Simulation summary

r2SCAN+rVV10 run on α-cristobalite SiO2(101) with 4.9 single silanols per nm², band of the O-C stretch of CH3 bonded to O (the higher in wavenumber of 2 such; 2 modes per cell) at the reacting site after the step Hf-O-H* + Ti(OMe)4 → Hf-O-Ti(OMe)3* + MeOH (earlier: HfCl4 binds at O-H and loses Cl as HCl, then H2O replaces the grafted group's Cl with OH, releasing HCl (three times)), 1.6 nm² cell (remark: the product may have lower forms) finished: avg. bond length (stretching bonds) = 1.404 Å, longitudinal Cartesian force constant between the bonded atoms = 21.4 eV/Å², contribution of the assigned motion to the band = 64 %
PBEsol run on β-Si₃N₄(0001) with 6.0 NH₂/nm² and 6.0 NH/nm², band of the antisymmetric Hf-N stretch of NH2 bonded to Hf (2 modes per cell) at the reacting site after the step N-HfCl(NH2)2* + NH3 → N-Hf(NH2)3* + HCl (earlier: HfCl4 binds at N-H and loses Cl as HCl, then NH3 replaces the grafted group's Cl with NH2, releasing HCl (twice)), 1.5 nm² per periodic cell (remark: the product may have lower forms) finished: avg. bond length (stretching bonds) = 2.100 Å